Calculated properties

We ran rev-vdW-DF2 on the band of the bend of SiH bonded to two Si (the higher in wavenumber of 2 such; one mode per cell) at the reacting site after the step Cl* + H* → HCl(g) (with both atoms from the first of two neighbouring top atoms that aren't dimerised (SiH-Cl and SiH-H); each site atom also has an outer H) on Si(001)-(2×1) slab with the remaining surface sites passivated by hydrogen (slab model with a cell area of 2.4 nm²) (remark: the product may have lower forms) and found that its harmonic wavenumber is 628 1/cm.